Computed values

NiPt2Te4 [C2/m, No. 12] was studied in r²SCAN, where its formation energy equals -0.26 eV/atom.
barium hexagallate [P63mc, No. 186] was studied in HSE, where its theoretical band-gap energy equals 4.09 eV.